PET-OMat-S (machine-learned potential) run on TiSe (Pnma, orthorhombic), -0.8% uniaxial strain along [001] finished: elastic strain energy = 0.450 meV atom⁻¹, uniaxial stress (+ tensile, − compressive) = -0.970 GPa
MACE-MPA-0 (machine-learned potential) run on MgAgPS2O2 (C2, monoclinic) finished: arithmetic mean of the Voigt and Reuss shear moduli = 12.24 GPa, Hill-averaged Young's modulus = 32.41 GPa, Poisson's ratio (Voigt–Reuss–Hill average) = 0.324, polycrystalline longitudinal elastic wave velocity vl = 3.841 km/s, vt (polycrystal) = 1.962 km/s, θD^el = 243.8 K
GGA-PBEsol run on NbFeSr2O6 (C2/m, monoclinic), -1.2% uniaxial strain along [010] (remark: not the ground state) finished: magnetic moment per atom = 0.5 μB/atom
GGA-PBEsol run on Co5Zr (Cmmm, orthorhombic) finished: average volume per atom = 12 A^3/atom
r2SCAN0 run on TaLu2LaO7 (Cmcm, orthorhombic), +0.75% biaxial strain in the (001) plane finished: calculated Eg = 6.2 eV
GGA-PBEsol run on GaAgAu4 (Cmmm, orthorhombic) finished: compression modulus = 148 GPa
rVV10 run on PbAuF5 (P-1) finished: calculated smallest direct gap = 0.743 eV
MVS run on Pt6Se (R-3m, rhombohedral) finished: calculated Eg = 0.0 eV